{"compound": "Mn at the Σ5 [001] symmetric tilt grain boundary with (210) boundary plane in fcc Cu", "system": "on Cu sites, solute coverage 7.0 atoms/nm²", "method": "DFT (r2SCAN)", "smallest distance between an manganese atom and any copper atom [Å]": 2.65, "Bader partial charge on the Mn solute [e]": 0.77, "change in grain boundary normal expansion with respect to the clean boundary [Å]": 0.29, "Mn dopant magnetic moment [μB]": 4.12}